When Co2NiPd2Pt5Cu6 (space group P1) is calculated with EAM (force field), the bulk modulus B_0 is 158 GPa.
We ran MACE-MPA-0 (machine-learned potential) on CsIBr2 (cesium dibromoiodide) (space group R-3m) and found that its bulk modulus B_0 is 11 GPa.
When Cs2ScCoBr6 (space group P-3m1) is calculated with MACE-MPA-0+D3(BJ) (machine-learned potential), the bulk modulus B_0 is 14 GPa.
We ran PBEsol on ordered Ta0.5Nb0.5Ni (space group Imma) and found that its bulk modulus B_0 is 220 GPa.